According to r2SCAN+rVV10, a 4-atom Pd cluster on Ru(0001), with a quarter layer of O in hcp hollows (2×2) (lowest flat-lying form) (remark: the slab's magnetism may be an artefact) has a shortest Pd-Pd distance in the cluster of 2.68 Å, a d_min(Ru_surf) of 2.56 Å, a cluster charge by Bader (QTAIM) partitioning of -0.23 e, a Hirshfeld net spin population N↑ − N↓ of the cluster of 0.0 μ_B and an adhesion energy of the cluster to the support, without cluster relaxation energy (positive = attractive) of 10.55 eV.

According to r2SCAN+rVV10, a 3-atom Pd cluster on the bare m-HfO2(-111) surface (most stable 3D or vertical isomer) has a shortest Pd-Pd distance in the cluster of 2.49 Å, a d_min(O_surf) of 2.17 Å, a cluster charge by Bader (QTAIM) partitioning of -0.08 e, a Hirshfeld net spin population N↑ − N↓ of the cluster of 0.0 μ_B and an adhesion energy of the cluster to the support, without cluster relaxation energy (positive = attractive) of 3.75 eV.

At the r2SCAN+rVV10 level, a supported Pd_2 cluster on a graphene sheet (lowest-energy structure lying parallel to the surface) shows a shortest Pd-Pd distance in the cluster of 2.67 Å, a d_min(C_surf) of 2.14 Å, a cluster charge by Bader (QTAIM) partitioning of 0.28 e, a Hirshfeld net spin population N↑ − N↓ of the cluster of 0.0 μ_B and an adhesion energy of the cluster to the support, without cluster relaxation energy (positive = attractive) of 2.24 eV.

At the r2SCAN+rVV10 level, a 6-atom Pd cluster on Cu(100) (lowest flat-lying form) shows a shortest Pd-Pd distance in the cluster of 2.66 Å, a d_min(Cu_surf) of 2.47 Å, a cluster charge by Bader (QTAIM) partitioning of -1.24 e, a Hirshfeld net spin population N↑ − N↓ of the cluster of 0.0 μ_B and an adhesion energy of the cluster to the support, without cluster relaxation energy (positive = attractive) of 16.07 eV.

At the r2SCAN+rVV10 level, a 2-atom Pd cluster on single-layer hexagonal BN (most stable 3D or vertical isomer) shows a shortest Pd-Pd distance in the cluster of 2.44 Å, a d_min(N_surf) of 2.29 Å, a cluster charge by Bader (QTAIM) partitioning of 0.00 e, a Hirshfeld net spin population N↑ − N↓ of the cluster of 1.9 μ_B and an adhesion energy of the cluster to the support, without cluster relaxation energy (positive = attractive) of 0.92 eV.